Calculated properties

crystal	case	functional	remark	result
clean TiN(100)	reaction Ru(tmm)(CO)3 → Ru(tmm)(CO)2* + CO* (Ru(tmm)(CO)3 = tricarbonyl(trimethylenemethane)ruthenium) at a full inhibitor layer of methanesulfonic acid (bound by MeSO3H → CH3SO3* + ½ H2; 5.6 per nm²), less one molecule per cell,, in-plane cell area 1.78 nm²	r²SCAN+rVV10	not checked against measurements; its electronic state is in doubt	apparent barrier (transition state vs. separated reactants) 1.08 eV; ETS − EIS, with the adsorbed state as initial state (IS) 1.90 eV; inhibitor-induced shift in transition-state energy (inhibited minus uninhibited surface, each at its best site) 1.85 eV; ΔEr for forming the adsorbed products from the non-interacting reactants 0.17 eV
bare tungsten(110)	MoCl5 adsorbed on a full inhibitor layer of pinacolborane (bound by HBpin → BC6H12O2* + ½ H2; 2.7 per nm²), less one molecule per cell,, in-plane cell area 1.48 nm²	transition-state theory on optB88-vdW//r²SCAN+rVV10	not checked against measurements; with estimated vibrations	activation energy for molecular desorption from the Arrhenius equation at 400 °C 6.04 eV; decadic logarithm of the molecular desorption rate constant in s⁻¹ at 250 °C -39.5; decadic logarithm of the molecular desorption rate constant in s⁻¹ at 400 °C -26.5; decadic logarithm of the molecular desorption rate constant in s⁻¹ at 550 °C -18.3